Q: What does r2SCAN meta-GGA give for SrZn3Sn2 [C2/m]?
A: The ε_2 at 0.5 eV excluding the intraband (Drude) term is 32, the ε_2 at 0.75 eV excluding the intraband (Drude) term is 34, the ε_2 at 1 eV excluding the intraband (Drude) term is 29, the ε_2 at 1.25 eV excluding the intraband (Drude) term is 31, the ε_2 at 1.5 eV excluding the intraband (Drude) term is 33 and the ε_2 at 2 eV excluding the intraband (Drude) term is 32.